| compound | space group | theory | Drude plasma energy ħΩ_p [eV] | root mean square (RMS) electron velocity on the Fermi surface [×10⁵ m/s] | λ × ρ0 [×10⁻¹⁶ Ω m²] | smallest intraband plasma frequency [eV] | ωp,max [eV] | electrical resistivity times electron mean free path (ρ·λ) for transport along the best axis [×10⁻¹⁶ Ω m²] |
|---|---|---|---|---|---|---|---|---|
| Y2MgCo5B2 | P4/mbm | r2SCAN | 2.79 | 2.80 | 19.0 | 2.21 | 3.69 | 11.2 |
| CuAsSe | P-3m1 | r2SCAN | 3.16 | 5.41 | 27.7 | 3.02 | 3.23 | 26.4 |
| Mg2Ag3 | I4/mmm, No. 139 | r2SCAN | 7.98 | 12.5 | 9.96 | 7.67 | 8.13 | 9.58 |
| BaRhBiSb | Cmcm, No. 63 | r2SCAN+rVV10 | 3.66 | 6.53 | 24.7 | 2.70 | 4.49 | 17.4 |
| MnFeGa | I4mm | r2SCAN | 5.92 | 4.20 | 10.2 | 5.90 | 5.93 | 9.46 |
| LaNi2Cu2 | I4/mmm, No. 139 | r2SCAN | 4.07 | 4.73 | 14.9 | 3.71 | 4.24 | 14.0 |
| LaScIr | P4/nmm | r2SCAN | 4.23 | 3.85 | 11.2 | 3.78 | 5.01 | 8.50 |
| LaMgIrGe2 | I-4m2, No. 119 | r2SCAN | 3.31 | 4.68 | 22.0 | 3.29 | 3.34 | 21.3 |
| Y3CoSn | P21/m, No. 11 | r2SCAN | 1.69 | 2.54 | 46.9 | 1.36 | 2.16 | 30.3 |
| La2PtGa3 | Fmmm | r2SCAN | 2.98 | 3.06 | 20.0 | 2.93 | 3.05 | 18.6 |
| Y2Pd4AlSn3 | P-4m2, No. 115 | r2SCAN | 4.78 | 6.17 | 13.8 | 3.89 | 5.17 | 11.8 |
| V2MoTe6 | C2/m, No. 12 | r2SCAN+rVV10 | 0.70 | 1.91 | 206 | 0.41 | 0.85 | 144 |